Computed values

non-crystalline Co38Ta19Ni18B25 | r2SCAN (remark: a learned potential made the glass) | density: 10.87 g/cm³ | mean coordination: 11.8 | mean bond length: 2.461 Å | formation energy: -0.138 eV/atom